With r2SCAN+D3(BJ), we obtain for Hf3SSeTe4 [P3m1] (-0.8% biaxial strain in the (0001) plane) an a-axis length of 3.838 angstrom, a cell parameter along the c axis of 19.75 angstrom, a ρ_calc of 7.628 g cm⁻³, a mean nearest-neighbour distance of 2.749 angstrom, a shortest Hf–neighbor distance in the first coordination shell of 2.549 angstrom and a longest Hf bond length in the first coordination shell of 2.875 angstrom. Calculations on CuZnGa2 [Cmcm] with DFT-r2SCAN yield an a-axis length of 3.821 angstrom, a b of 8.622 angstrom, a cell parameter along the c axis of 7.433 angstrom, a ρ_calc of 7.280 g cm⁻³ and a mean nearest-neighbour distance of 2.483 angstrom. With DFT-HSE06, we obtain for CsHgGaF6 [P312] an a-axis length of 5.782 angstrom, a cell parameter along the c axis of 6.276 angstrom, a ρ_calc of 4.727 g cm⁻³, a mean nearest-neighbour distance of 2.080 angstrom, a shortest Cs–neighbor distance in the first coordination shell of 3.021 angstrom and a longest Cs bond length in the first coordination shell of 3.021 angstrom. Calculations on Ti10B5CSi4 [Pm] (+1% uniaxial strain parallel to [100]) with DFT-r2SCAN yield an a-axis length of 5.516 angstrom, a b of 3.119 angstrom, a cell parameter along the c axis of 15.62 angstrom, a ρ_calc of 4.089 g cm⁻³, a mean nearest-neighbour distance of 2.278 angstrom and a shortest C–neighbor distance in the first coordination shell of 2.103 angstrom.